## CoCu2 (Fm-3m), (311) surface, 4.9 Å film
MACE-MPA-0 (machine-learned potential) results
surface energy per unit area: 0.30 J/m²

## w-BN (P6_3mc), (11-20)-oriented surface, 10.2 Å film
PBEsol results
remark: doubtful: it includes the strain energy of another functional's geometry
surface energy per unit area: 2.52 J/m²